First-principles data

Compound; Space group; lab value; Functional; ρ(300 K) [micro-ohm cm]
TiO; P-62m; TiO (B1, Fm-3m): resistivity = 285 μΩ cm (298 K); GGA-PBEsol; 24